Computed values

At the transition-state theory on HSE06-D3(BJ)//r²SCAN+rVV10 level, H2O adsorbed on a full inhibitor layer of trimethoxy(phenyl)silane (bound by SiPh(OMe)3 + H* → SiC8H11O2* + CH4O; 2.1 per nm²) on a-SiO2 slab with 4.1 surface OH per nm² (1.45 nm² cell) (remark: r2SCAN+rVV10 missed its lab check on layers' densities and losses; one patch of a glass that a learned potential made; the slab has a lower form) shows a Arrhenius activation energy of molecular desorption (250 °C) of 0.53 eV, a log10 of the rate constant of molecular desorption in s⁻¹ (150 °C) of 10.1, a log10 of the rate constant of molecular desorption in s⁻¹ (250 °C) of 11.4, a log10 of the rate constant of molecular desorption in s⁻¹ (350 °C) of 12.2 and a log10 of the rate constant of molecular desorption in s⁻¹ (450 °C) of 12.8. At the transition-state theory on HSE06-D3(BJ)//r²SCAN+rVV10 level, MoF6 adsorbed on m-HfO2(-111) with surface hydroxyls present as bridging OH (2.3 nm⁻²) and terminal OH (2.3 nm⁻²) (1.31 nm² cell) (remark: not checked against measurements; includes a rearrangement of the surface; the adsorbed molecule has a nearly broken bond; the reference surface relaxed to a lower form) shows a Arrhenius activation energy of molecular desorption (250 °C) of 2.43 eV, a log10 of the rate constant of molecular desorption in s⁻¹ (150 °C) of -10.1, a log10 of the rate constant of molecular desorption in s⁻¹ (250 °C) of -4.6, a log10 of the rate constant of molecular desorption in s⁻¹ (350 °C) of -0.9 and a log10 of the rate constant of molecular desorption in s⁻¹ (450 °C) of 1.8.